First-principles data

- wurtzite aluminium nitride, Sc–vacancy defect pair (Sc(Al)–Va(N)), charge -1, spin 1, about Cs symmetry, nucleus: Al with 3 N at 1.91 to 1.93 Å, 2.82 Å from the atom with the most spin: HSE06 quadrupole coupling eQVzz/h of ²⁷Al 3.81 MHz, field-gradient asymmetry η 0.31, net spin on the atom (in its Voronoi cell) 0.246 electrons, net s spin on the atom (in its PAW sphere) 0.027 electrons, net p spin on the atom (in its PAW sphere) 0.048 electrons, net d spin on the atom (in its PAW sphere) 0.012 electrons